{"compound": "gaseous GeF4(NHMe2)", "system": "name: (dimethylamine)tetrafluorogermanium", "method": "G0W0@ωB97X-D3(BJ)//ωB97X-D3(BJ)", "remark": "not checked against measurements", "binding energy of occupied level 16 (counted from the highest, with levels of like energy grouped) [eV]": 22.9, "binding energy of occupied level 17 (counted from the highest, with levels of like energy grouped) [eV]": 24.5, "binding energy of occupied level 18 (counted from the highest, with levels of like energy grouped) [eV]": 30.4, "binding energy of occupied level 19 (counted from the highest, with levels of like energy grouped) [eV]": 35.4, "binding energy of occupied level 20 (counted from the highest, with levels of like energy grouped) [eV]": 36.5}